PBE predicts that rhombohedral zinc germanium dinitride (ZnGeN₂) [R3̄m, no. 166] (remark: doubtful) has a static dielectric constant of 84.2.
PBE predicts that α-trisilicon tetranitride has a static dielectric constant of 8.2. When it is measured, the static permittivity is 7.68 (α, CVD, at 35 GHz, density 3.15 g/cm3).